HSE06 gives monoclinic GdLuGaAlO6 in No. 4 (remark: the magnetic order is undecided) a largest atom-resolved magnetic moment of 6.86 μB, a magnetization of 0.00 T and an energy of the lowest non-ferromagnetic order relative to the ferromagnetic state of -1 meV per magnetic atom.
r2SCAN predicts that tetragonal YFe11Si in No. 129 has a largest atom-resolved magnetic moment of 2.83 μB, a magnetization of 1.94 T, a magnitude of the spin polarization at the Fermi level of 42 % and an energy of the lowest non-ferromagnetic order relative to the ferromagnetic state of 45 meV per magnetic atom.
r2SCAN gives a (311)-oriented monoclinic SrNd2Os3Si9 surface in No. 8 a specific surface energy of 1.4 J/m².
In the lab, Cu2SiSe3 (β, monoclinic, Cc) shows a density of 5.237 g/cm³ (X-ray density). HSE06 gives Cu2SiSe3 in Cc a theoretical minimum direct band gap of 1.22 eV, a theoretical band gap including spin-orbit coupling of 1.19 eV, a density of 5.16 g/cm3 and an E_hull (compound itself excluded from the hull) of -16 meV/atom.
PBEsol gives tetragonal VPt8 in No. 139 a density of 20.20 g/cm3, an E_hull (compound itself excluded from the hull) of -43 meV/atom and a density of states at the Fermi level of 1.02 per eV per atom.
r2SCAN predicts that MgCd8TeS8 in P-31m has a mean atomic volume of 21 Å³/atom.
r2SCANh predicts that omeiite (OsAs2) in No. 58 has a magnetic moment per atom of 0.0 μB/atom.
r2SCAN gives Cs3Ca8Ni8Ru16Si8P16 in Immm a density of 5.40 g/cm3, an E_hull (compound itself excluded from the hull) of 43 meV/atom, a cohesive energy E_c of 5.02 eV/atom and a density of states at the Fermi level of 0.38 per eV per atom.